Simulation summary

DFT-HSE06 run on Cs3AgTe (space group P63/m), -1% [0001] uniaxial strain finished: calculated Eg = 0.00 eV
r2SCAN0 run on ordered CdS0.5Te0.5 (space group P3m1) finished: calculated Eg = 1.76 eV
DFT (LDA) run on Ba3Hf2O7 (space group I4/mmm), ε_biax = -0.75% in the (100) plane finished: calculated Eg = 3.43 eV
SCAN run on TaPtAl (space group F-43m), -1.2% [110] uniaxial strain finished: calculated Eg = 0.58 eV
GLLB-SC run on alpha-tungsten trioxide (space group P4/nmm), [001], [110] shear strain component = +4.5% finished: calculated Eg = 2.18 eV [experiment: unstrained WO3 (P21/c): band gap = 2.8 eV (approximate)]
r2SCAN+D3(BJ) run on NbSn3S8 (space group P-3m1), at 0.5 GPa finished: calculated Eg = 0.00 eV
DFT-r2SCAN run on ordered Cs0.5K0.5CdAs0.25P0.75 (space group Cm) finished: calculated Eg = 0.54 eV
DFT-r2SCAN run on BaCa2Sb2 (space group P-3m1) finished: calculated Eg = 1.52 eV
mBEEF run on ordered SrTa0.5Nb0.5F7 (space group Pm) finished: calculated Eg = 5.39 eV
M06-SX run on AuAlO2 (space group Pna21) finished: calculated Eg = 2.50 eV
DFT-r2SCAN run on ordered WGe0.5Si1.5 (space group Amm2) finished: calculated Eg = 0.00 eV
GW (G0W0@PBE) run on In3BP3Sb (space group Amm2) finished: calculated Eg = 0.72 eV
DFT-HSE06 run on CsRbSn2O3 (space group R-3m), ε_biax = -2.4% in the (10-10) plane, all other strains zero finished: calculated Eg = 1.69 eV
GW (G0W0@HSE06) run on HgIn2Se2Te2 (space group C2) finished: calculated Eg = 1.45 eV
DFT-HSE06 run on BaAl2Te4 (space group I422) finished: calculated Eg = 2.31 eV
HSEsol run on lithium azide (space group R-3m) finished: calculated Eg = 4.96 eV
DFT-PBEsol run on KLi2Ag2NBr2 (space group R-3m) finished: calculated Eg = 0.42 eV
BLYP run on BaYNO (space group P4/mmm) finished: calculated Eg = 0.26 eV
DFT-HSE06 run on Co2NbV (space group P4/mmm) finished: calculated Eg = 0.00 eV
HISS run on InAl2GaP2Sb2 (space group Pm), on the lattice of InAl2GaAs2Sb2 finished: calculated Eg = 1.00 eV
DFT-HSE06 run on strontium hafnate (space group R3c), using the SrTiO3 cell parameters finished: calculated Eg = 6.18 eV [experiment: unstrained SrHfO3 (cubic perovskite, Pm-3m): band gap = 6.1 eV]
HISS+SOC run on HfMo2N2 (space group Immm) finished: calculated Eg = 0.00 eV
r2SCAN0 run on Ge5Si (space group P3m1), uniaxially strained by +1.6% along [0001], zero transverse strain (remark: doubtful: the run may have ended in a false, metastable or unconverged electronic or spin state) finished: calculated Eg = 1.66 eV
DFT-r2SCAN run on Sc2AlN3 (space group C2/c) finished: calculated Eg = 0.95 eV
HLE16 run on ScAsO3 (space group R3m) finished: calculated Eg = 4.13 eV
DFT-r2SCAN run on ordered CuGa2AsSe1.5S0.5 (space group C2) finished: calculated Eg = 0.26 eV
DFT-r2SCAN run on Pb3HgTe4 (space group C2/m) (remark: doubtful: the gap is so narrow that the bands may be crossed or inverted) finished: calculated Eg = 0.06 eV
DFT-PBEsol run on LaAg2Al2 (space group I4/mmm), at 1.5 GPa finished: calculated Eg = 0.00 eV
DFT-HSE06 run on VCo3Ga4 (space group P4/mmm) finished: calculated Eg = 0.00 eV
DFT-HSE06 run on ilmenite CdSnO3 (space group R-3) finished: calculated Eg = 2.75 eV [experiment: band gap = 3.07 eV (ilmenite)]
DFT-HSE06 run on FrNa2AsSe4 (space group I-42m), using the FrNa2AsS4 cell parameters finished: calculated Eg = 2.22 eV
DFT-HSE06 run on NaMgTlF4 (space group I4mm) finished: calculated Eg = 4.79 eV